We ran SevenNet-0+D3(BJ) (machine-learned potential) on an isolated sheet of ordered SnS1.5Se0.5 (#11) (1-layer slab) and found that its enthalpy of formation is -0.4 eV atom⁻¹.
We ran LDA on Bi substituting for Ge in GeSi11 (P3m1) (1 in 4) and found that its cell parameter a is 3.845 Å, its c-axis lattice parameter is 18.97 Å, its average nearest-neighbor distance at the 4-coordinate dopant site is 2.603 Å and its volumetric strain based on volume per atom is 1.282 %.
When WMoSTe3 (Pmc21) is calculated with rev-vdW-DF2, the me* is 0.55 mₑ.
When ZrMoN2(11-20) surface (#187) (t_film = 4.4 Å) is calculated with PBEsol, the average nearest-neighbor distance ⟨dNN⟩ is 2.085 Å, the slab thickness between the outermost nuclei is 3.007 Å and the minimum distance between any two atoms is 2.006 Å.
When Sn2CGe(11-20) surface (#160) (t_film = 7.8 Å) is calculated with PBEsol, the calculated smallest valence-to-conduction band gap at the same k-point is 0.316 eV.
When bcc Mo is calculated with PBEsol, the mean density of states in a window of roughly ±0.2 eV centred on EF is 0.624 states/eV per atom and the avg. Fermi velocity vF is 7.882 10⁵ m/s.
We ran PBE on Ta2NbGe6(001) surface (#21) (t_film = 6.8 Å) and found that its mean density of states in a window of roughly ±0.2 eV centred on EF is 0.953 states/eV per atom.
When TaPt3SSe7 (#156) is calculated with PBE, the mean density of states in a window of roughly ±0.4 eV centred on EF is 0.319 states/eV per atom.
We ran PBE on AgPb(110) surface (#221) (t_film = 15.5 Å) and found that its specific surface energy is 0.4 J/m2.
We ran PBE on NbSiC2 (#156) (remark: doubtful: it includes the strain energy of another functional's geometry) and found that its enthalpy of formation is 0.0 eV atom⁻¹.
When a sheet of GeSe is calculated with PBE, the CBM depth below vacuum is 3.4 eV.
When L21 TiFe2Sn is calculated with PBEsol, the mean density of states in a window of roughly ±0.4 eV centred on EF is 0.508 states/eV per atom.